{"compound": "LaCaTe2", "space_group": "No. 123", "method": "PET-OMAD-S (machine-learned potential)", "elastic constant C44 [GPa]": 9.41, "frequency of the highest optical mode at Γ in the computed cell [cm^-1]": 162.8, "ν (Hill average)": 0.305, "polycrystalline longitudinal sound velocity [km s⁻¹]": 3.726, "polycrystalline shear wave velocity [km s⁻¹]": 1.972, "Debye temperature (elastic) [K]": 206.8}
{"compound": "FeMn3Ta4", "space_group": "No. 47", "method": "PBEsol+DMFT", "largest paramagnetic-state d-shell local moment at long times [μ_B]": 0.644, "largest unscreened (instantaneous) d-shell local moment [μ_B]": 1.769, "m*/m_band": 1.520}
{"compound": "Al3Ru2", "space_group": "No. 139", "method": "r²SCAN", "ΔH_f [eV per atom]": -0.77}
{"compound": "LaScPd2Ga2", "space_group": "P-3m1", "method": "r²SCAN", "ΔH_f [eV per atom]": -0.91}